Computed values

monoclinic ordered Cd$_{0.75}$Zn$_{0.25}$Te (Cm, No. 8) by HSEsol => mean electron effective mass 0.10 electron masses
tetragonal CdBe$_2$HgTe$_4$ (I$\bar{4}$2m, No. 121) by r2SCAN meta-GGA => mean electron effective mass 0.27 electron masses
tetragonal HgZn$_2$Te$_3$ (I$\bar{4}$m2, No. 119) by MS1 => mean electron effective mass 0.04 electron masses
monoclinic HfZrSSe$_3$ (Cm, No. 8) by DFT-LDA (remark: doubtful) => mean electron effective mass 0.50 electron masses
Na₁₀CuAgAs₄ (#10) by DFT (PBEsol) => mean electron effective mass 0.13 electron masses
trigonal ZrSn$_2$S$_6$ (P$\bar{3}$1m, No. 162) by mTASK => mean electron effective mass 0.56 electron masses
triclinic NbS$_2$F$_2$ (P$\bar{1}$, No. 2) by r2SCAN+D3(BJ) => mean electron effective mass 2.19 electron masses
monoclinic HfSnS$_4$ (C2/c, No. 15), isolated sheet, 2 layers thick by HSE06+D3 => mean electron effective mass 0.43 electron masses
trigonal Cd$_2$HgZn$_3$Te$_6$ (P31m, No. 157) by WC => mean electron effective mass 0.05 electron masses
monoclinic BaCaZnNSb (P2$_1$/m, No. 11) by DFT (PBEsol) (remark: doubtful: the gap is so narrow that the bands may be inverted) => mean electron effective mass 0.74 electron masses
monoclinic Rb$_2$Cd$_2$OSe$_2$ (C2/m, No. 12) by DFT (PBEsol) => mean electron effective mass 0.19 electron masses
orthorhombic RbTl$_3$Ta$_2$S$_2$Br$_{10}$ (Pmm2, No. 25) by DFT (PBEsol) => mean electron effective mass 0.91 electron masses